Computed values

r2SCAN+rVV10 gives Rb4UPu3S8 [#166] an other spins edge below the valence band top of 2.41 eV and an other spins edge above the conduction band bottom of 0.73 eV.
r2SCAN+rVV10 predicts that C12H7CeN2O7 [#9] has an other spins edge below the valence band top of 2.13 eV and an other spins edge above the conduction band bottom of 0.04 eV.
r2SCAN predicts that Na4ScU3N8 [#166] has an other spins edge below the valence band top of 1.06 eV and an other spins edge above the conduction band bottom of 0.10 eV.
r2SCAN predicts that Pu2N2Se [P-3m1] has an other spins edge below the valence band top of 1.06 eV and an other spins edge above the conduction band bottom of 0.74 eV.